## Cd3 Mg1 Se1 Te3 in No. 25, +2% [010] uniaxial strain
PET-MAD-S 1.6 (machine-learned potential) results
energy relative to the unstrained cell: 1.436 meV/atom
uniaxial stress, positive in tension: 0.708 GPa

## Au2 Ti1 in No. 139, +0.8% [100] uniaxial strain
MACE-MPA-0 (machine-learned potential) results
energy relative to the unstrained cell: 0.296 meV/atom
uniaxial stress, positive in tension: 0.677 GPa

## Co1 Ge2 Ir1 in No. 31, -1% [010] uniaxial strain
PET-MAD-S 1.6 (machine-learned potential) results
energy relative to the unstrained cell: 1.025 meV/atom
uniaxial stress, positive in tension: -2.407 GPa

## rock-salt PbTe in Fm-3m, +3.6% uniaxial strain along [111]
SevenNet-0 (machine-learned potential) results
energy relative to the unstrained cell: 4.838 meV/atom
uniaxial stress, positive in tension: 1.250 GPa

## H6 Ru1 Sr2 in No. 225, under biaxial strain of +1% in the (001) plane
r2SCAN+D3(BJ)-ATM results
energy relative to the unstrained cell: 0.924 meV/atom
mean in-plane stress, positive in tension: 1.219 GPa

## Mo2 Se2 Te4 W1 in No. 187, under biaxial strain of -4.5% in the (0001) plane, other dimensions fixed
r2SCAN+rVV10 results
energy relative to the unstrained cell: 61.92 meV/atom
mean in-plane stress, positive in tension: -9.865 GPa

## Hg4 Mg1 Se4 Te1 in No. 119, under biaxial strain of +3.6% in the (001) plane
r2SCAN+D3(BJ) results
energy relative to the unstrained cell: 7.941 meV/atom
mean in-plane stress, positive in tension: 1.150 GPa

## B1 Se1 in No. 166, under biaxial strain of -1% in the (0001) plane
MACE-MPA-0+D3(BJ) (machine-learned potential) results
remark: doubtful: it relaxed to a cell whose proportions differ from the given one's by over 8%
energy relative to the unstrained cell: 2.599 meV/atom
mean in-plane stress, positive in tension: -2.351 GPa

## wurtzite AlN in No. 186, +0.5% [0001] uniaxial strain
MEAM (force field) results
energy relative to the unstrained cell: 0.201 meV/atom
uniaxial stress, positive in tension: 1.232 GPa

## Ca1 Hg1 O2 in No. 166, uniaxially strained by +4.5% along [112̄0], zero transverse strain
PET-OMAD-S (machine-learned potential) results
energy relative to the unstrained cell: 9.614 meV/atom
uniaxial stress, positive in tension: 3.877 GPa

## Mg1 Se2 Sn1 in No. 186, +0.8% [11̄00] uniaxial strain
rVV10 results
energy relative to the unstrained cell: 0.182 meV/atom
uniaxial stress, positive in tension: 0.239 GPa

## C1 N4 Si2 in No. 41, [001]–[100] shear strain: +1.5%
GFN1-xTB (tight binding) results
energy relative to the unstrained cell: 0.553 meV/atom
shear stress: 0.825 GPa